Simulation summary

At the r2SCAN+D3(BJ)-ATM level, a neutral N interstitial (N_{i}) in orthorhombic AgPd2Sr5 in Fmmm (32-atom supercell, referenced to the pure elements) shows a formation energy of -0.98 eV. According to GGA-PBEsol, a neutral Ni-on-Ge antisite (4-fold site) in Ba2Pt4NiGe3 in P-4m2 (30-atom cell, from the pure elements) has a formation energy of 1.56 eV. According to r2SCAN meta-GGA, a neutral As-site vacancy (VAs) (site 2 of 3) in monoclinic Ga2In4As5Sb in P2 (24-atom supercell, referenced to the pure elements) has a formation energy of 2.86 eV. According to r2SCAN+D3(BJ)-ATM+SOC, a neutral Rh antisite on the Zr site (RhZr) in tetragonal InRhIrZr in I-4m2 (32-atom supercell, referenced to the pure elements) (remark: doubtful: it includes the strain energy of another functional's geometry) has a formation energy of 2.80 eV.